Simulation summary

When iron replacing silicon in sinoite (Si2N2O) (net spin 5 μB at charge -1 and 4 μB at charge -2) is calculated with HISS (remark: such barriers missed their lab check, and real ones can be far lower), the classical activation energy for electron capture at charge -1, from the CC diagram is 0.97 eV and the nonradiative electron capture barrier in the Marcus approximation, charge state -1 before capture is 0.83 eV.
We ran HSE06 on zinc replacing gallium adjacent to lithium replacing gallium in GaN (net spin 1 μB at charge -2 and 0 μB at charge -3) (remark: the pair isn't bound at some charges; such barriers missed their lab check, and real ones can be far lower) and found that its classical activation energy for electron capture at charge -2, from the CC diagram is 0.07 eV, its nonradiative electron capture barrier in the Marcus approximation, charge state -2 before capture is 0.11 eV and its Marcus barrier for hole capture in charge state -3 is 0.65 eV.
When tantalum replacing aluminum in corundum (Al2O3) (net spin 1 μB at charge -3 and 0 μB at charge -4, in a metastable form at charge -4) is calculated with HISS (remark: one charge is never the lowest (negative U); such barriers missed their lab check, and real ones can be far lower), the classical activation energy for electron capture at charge -3, from the CC diagram is 0.10 eV and the nonradiative electron capture barrier in the Marcus approximation, charge state -3 before capture is 0.10 eV.
We ran r²SCAN on Sn on P's site in zinc-blende GaP (space group F-43m) (net spin 2 μB at charge +1 and 1 μB at charge 0) (remark: the spin is unsure; from an extrapolated curve; such barriers missed their lab check, and real ones can be far lower) and found that its classical h⁺ capture barrier (CCD curve crossing, q_initial = 0) is 0.00 eV and its Marcus barrier for hole capture in charge state 0 is 0.00 eV.
We ran DD-r2SCAN on vanadium replacing silicon adjacent to arsenic replacing silicon in 4H-SiC (on the hexagonal site of Si and the quasi-cubic site of Si, net spin 1 μB at charge +1 and 2 μB at charge 0) (remark: such barriers missed their lab check, and real ones can be far lower) and found that its classical activation energy for electron capture at charge +1, from the CC diagram is 1.76 eV, its nonradiative electron capture barrier in the Marcus approximation, charge state +1 before capture is 1.53 eV and its Marcus barrier for hole capture in charge state 0 is 1.01 eV.
We ran HISS on Sb on Si's site next to Te on Si's site in diamond cubic Si (space group Fd-3m) (net spin 0 μB at charge +1 and 1 μB at charge 0) (remark: it has rearranged away from the named sites; depends on the cell's size; from an extrapolated curve; such barriers missed their lab check, and real ones can be far lower) and found that its classical activation energy for electron capture at charge +1, from the CC diagram is 0.02 eV.
When Ga on In's site next to a vacancy of In in bixbyite In2O3 (space group Ia-3) (on the In site with 6 O neighbours at a mean 2.19 Å and the In site with 6 O neighbours at a mean 2.19 Å, net spin 3 μB at charge +2 and 2 μB at charge +1) is calculated with HISS (remark: the same atoms are lower as another defect; the host also self-traps holes; such barriers missed their lab check, and real ones can be far lower), the classical h⁺ capture barrier (CCD curve crossing, q_initial = +1) is 0.00 eV and the Marcus barrier for hole capture in charge state +1 is 0.00 eV.
When C on O's site next to interstitial Li in alpha-quartz SiO2 (space group P3221) (net spin 0 μB at charge +3 and 1 μB at charge +2) is calculated with HSE06 (remark: the same atoms are lower as another defect; one charge is never the lowest (negative U); the pair isn't bound at some charges; an unsure charge correction; such barriers missed their lab check, and real ones can be far lower), the classical h⁺ capture barrier (CCD curve crossing, q_initial = +2) is 0.00 eV and the Marcus barrier for hole capture in charge state +2 is 0.00 eV.
When ruthenium replacing zinc in ZnO (net spin 1 μB at charge +3 and 0 μB at charge +2) is calculated with r²SCAN (remark: one charge would lose its carrier to a band; from an extrapolated curve; such barriers missed their lab check, and real ones can be far lower), the classical activation energy for electron capture at charge +3, from the CC diagram is 0.28 eV, the nonradiative electron capture barrier in the Marcus approximation, charge state +3 before capture is 0.36 eV and the Marcus barrier for hole capture in charge state +2 is 0.35 eV.
When an interstitial hydrogen atom adjacent to calcium replacing aluminum in AlN (net spin 1 μB at charge -1 and 0 μB at charge -2) is calculated with DD-r2SCAN (remark: one charge is never the lowest (negative U); the pair isn't bound at some charges; such barriers missed their lab check, and real ones can be far lower), the classical activation energy for electron capture at charge -1, from the CC diagram is 0.58 eV, the nonradiative electron capture barrier in the Marcus approximation, charge state -1 before capture is 0.74 eV and the Marcus barrier for hole capture in charge state -2 is 0.72 eV.
When antisite silicon on the nitrogen sublattice adjacent to magnesium replacing silicon in β-Si3N4 (on the N site with 3 Si neighbours at a mean 1.73 Å, net spin 0 μB at charge +1 and 1 μB at charge 0) is calculated with DD-r2SCAN (remark: from an extrapolated curve; such barriers missed their lab check, and real ones can be far lower), the classical activation energy for electron capture at charge +1, from the CC diagram is 1.94 eV.
We ran r²SCAN on Sn on Zn's site in zinc-blende ZnSe (space group F-43m) (net spin 1 μB at charge +1 and 0 μB at charge 0) (remark: such barriers missed their lab check, and real ones can be far lower) and found that its classical activation energy for electron capture at charge +1, from the CC diagram is 0.10 eV, its nonradiative electron capture barrier in the Marcus approximation, charge state +1 before capture is 0.09 eV, its classical h⁺ capture barrier (CCD curve crossing, q_initial = 0) is 0.50 eV and its Marcus barrier for hole capture in charge state 0 is 0.38 eV.
When a vacancy on the yttrium sublattice in bixbyite Y2O3 (on the Y site with 6 O neighbours at a mean 2.28 Å, net spin 0 μB at charge -1 and 1 μB at charge -2, in a metastable form at charge -2) is calculated with r²SCAN (remark: one charge is never the lowest (negative U); one vibration describes it poorly; the host also self-traps holes; from an extrapolated curve; such barriers missed their lab check, and real ones can be far lower), the classical h⁺ capture barrier (CCD curve crossing, q_initial = -2) is 0.00 eV.
We ran DD-r2SCAN on a native tellurium interstitial in CdTe (net spin 0 μB at charge +2 and 1 μB at charge +1) (remark: the same atoms are lower as another defect; one vibration describes it poorly; the carrier changes its orbital on the way; from an extrapolated curve; such barriers missed their lab check, and real ones can be far lower) and found that its classical activation energy for electron capture at charge +2, from the CC diagram is 0.25 eV, its nonradiative electron capture barrier in the Marcus approximation, charge state +2 before capture is 0.09 eV and its Marcus barrier for hole capture in charge state +1 is 0.21 eV.
When Rh on Hf's site in HfZrO4 (space group Pc) (net spin 0 μB at charge -1 and 1 μB at charge -2) is calculated with r²SCAN (remark: the host also self-traps holes; such barriers missed their lab check, and real ones can be far lower), the classical h⁺ capture barrier (CCD curve crossing, q_initial = -2) is 0.72 eV and the Marcus barrier for hole capture in charge state -2 is 0.49 eV.
When nitrogen replacing oxygen in ferroelectric orthorhombic HfO2 (on the O site with 4 Hf neighbours at a mean 2.18 Å, net spin 1 μB at charge 0 and 0 μB at charge -1, in a metastable form at charge 0) is calculated with HISS (remark: from an extrapolated curve; such barriers missed their lab check, and real ones can be far lower), the classical h⁺ capture barrier (CCD curve crossing, q_initial = -1) is 0.19 eV.
We ran HSE06 on a vacancy on the titanium sublattice in tetragonal SrTiO3 (space group I4/mcm, No. 140) (net spin 0 μB at charge -2 and 1 μB at charge -3, in a metastable form at charge -2) (remark: one charge is never the lowest (negative U); one vibration describes it poorly; depends on the cell's size; may include a distortion of the host itself; such barriers missed their lab check, and real ones can be far lower) and found that its classical h⁺ capture barrier (CCD curve crossing, q_initial = -3) is 0.35 eV.
We ran HSE06 on an interstitial hydrogen atom adjacent to nitrogen replacing oxygen in β-Ga2O3 (on the O site with 3 Ga neighbours at a mean 1.87 Å, net spin 0 μB at charge +2 and 1 μB at charge +1, in a metastable form at charge +1) (remark: a lower electronic state was found; one charge is never the lowest (negative U); the pair isn't bound at some charges; the host also self-traps holes; such barriers missed their lab check, and real ones can be far lower) and found that its classical h⁺ capture barrier (CCD curve crossing, q_initial = +1) is 0.27 eV.
We ran HISS on carbon replacing lanthanum in hexagonal La2O3 (space group P-3m1, No. 164) (net spin 1 μB at charge 0 and 0 μB at charge -1, in a metastable form at charge 0) (remark: it has rearranged away from the named sites; one charge is never the lowest (negative U); one vibration describes it poorly; the host also self-traps holes; such barriers missed their lab check, and real ones can be far lower) and found that its classical h⁺ capture barrier (CCD curve crossing, q_initial = -1) is 0.27 eV and its Marcus barrier for hole capture in charge state -1 is 0.15 eV.
When nitrogen replacing oxygen in α-quartz GeO2 (net spin 2 μB at charge +1 and 1 μB at charge 0) is calculated with DD-r2SCAN (remark: the same atoms are lower as another defect; from an extrapolated curve; such barriers missed their lab check, and real ones can be far lower), the classical activation energy for electron capture at charge +1, from the CC diagram is 1.37 eV and the classical h⁺ capture barrier (CCD curve crossing, q_initial = 0) is 0.30 eV.
We ran HSE06 on Au on Zr's site in monoclinic ZrO2 (space group P21/c) (net spin 0 μB at charge -1 and 1 μB at charge -2) (remark: such barriers missed their lab check, and real ones can be far lower) and found that its classical activation energy for electron capture at charge -1, from the CC diagram is 0.09 eV and its nonradiative electron capture barrier in the Marcus approximation, charge state -1 before capture is 0.08 eV.
We ran DD-r2SCAN on Cu on Sn's site in rutile SnO2 (space group P42/mnm) (net spin 2 μB at charge -1 and 1 μB at charge -2) (remark: such barriers missed their lab check, and real ones can be far lower) and found that its classical activation energy for electron capture at charge -1, from the CC diagram is 0.00 eV, its nonradiative electron capture barrier in the Marcus approximation, charge state -1 before capture is 0.01 eV, its classical h⁺ capture barrier (CCD curve crossing, q_initial = -2) is 1.37 eV and its Marcus barrier for hole capture in charge state -2 is 1.08 eV.
We ran HSE06 on a native oxygen interstitial adjacent to tungsten replacing indium in InGaZnO4 (space group P2/m, No. 10) (with its cations ordered, on the In site with 6 O neighbours at a mean 2.19 Å, net spin 1 μB at charge +2 and 0 μB at charge +1, in a metastable form at charge +1) (remark: one charge is never the lowest (negative U); such barriers missed their lab check, and real ones can be far lower) and found that its classical activation energy for electron capture at charge +2, from the CC diagram is 0.06 eV, its nonradiative electron capture barrier in the Marcus approximation, charge state +2 before capture is 0.05 eV, its classical h⁺ capture barrier (CCD curve crossing, q_initial = +1) is 0.01 eV and its Marcus barrier for hole capture in charge state +1 is 0.01 eV.